DFT results

With r2SCAN with a full core hole, we obtain for the mean spectrum of 8 random O atoms in low-density amorphous InGaZnO4 (5.24 g/cm³) (pristine structure from quench run 3, 1 eV line broadening, absolute energy scale set by the measured peak of ZnO) (remark: not checked against measurements; a learned potential made the glass) an O K-edge XANES peak height (absolute cross section, peak 1 of 2) of 0.92 Mb and a σ_abs at O K-edge peak 2 of 2 of 0.88 Mb.